Computed values

At the ωB97M-V/SMD//B3LYP-D4 level, Si(OSiH3)3-OH + NH4⁺/F⁻ (aqueous Si–O cleavage, SiO2 cluster model) (3 further explicit waters, etchant at 1 mol/L, its parts already together, associative path) (remark: this method missed its lab check) shows a Gibbs energy of the addition intermediate at 25 °C measured from the isolated reactants of 24.6 kJ/mol, a ΔG_TS2 (Si-O breaking + H transfer, T = 25 °C, relative to the free reactants) of 58.0 kJ/mol and a ΔG of the product complex vs. separated reactants (25 °C) of 42.3 kJ/mol.